When the F-H pair (F off-centre on a vacant Ru site and interstitial H) in Ru in P63/mmc (96-site supercell, 3.98 Å apart, sharing 1 host neighbour, F beside 3 Ru, H beside 6 Ru) is calculated with r2SCAN meta-GGA (remark: not checked against measurements; may include binding to the vacancy beside F; the interaction reaches far, so further shells and periodic images may matter), the binding energy (positive if they attract) is -0.083 eV.